Computed values

With optB88-vdW, we obtain for Fe2Pt3 (space group No. 166) a DOS near EF (about ±0.2 eV) of 1.066 states/eV per atom, a spin polarisation of the electronic states near the Fermi level of -5.81 % and a maximum site-projected spin moment of 2.628 μ_B. Calculations on L12 LaPb3 with PBE+D3 (remark: doubtful) yield an average electron speed at the Fermi level of 5.627 10⁵ m/s. Calculations on Ba3MgP2O (space group No. 123) with DFT-PBE yield a density of 3.708 g cm⁻³, a mean nearest-neighbor separation of 2.590 Å, a lattice constant a of 4.584 Å, a c-axis length of 10.96 Å and an average distance from the Mg site to its 2 nearest neighbors of 2.387 Å. With DFT (LDA), we obtain for BeLa2Sb2S (space group P-6m2) a calculated minimum direct energy gap of 0.431 eV.